Computed values

Cu (copper) (space group Fm-3m), pair of carbon and oxygen interstitials, periodic simulation cell of 108 sites; PBEsol on rescaled r²SCAN geometries (remark: not checked against measurements; may not be converged with the k-mesh; only an order of magnitude, with no vibrational entropy); log10 of the equilibrium pairing constant (the pairs' concentration over the product of the lone atoms', all per host atom, in dilute solution at 100 °C): 2.2; log10 of the equilibrium pairing constant (the pairs' concentration over the product of the lone atoms', all per host atom, in dilute solution at 400 °C): 1.8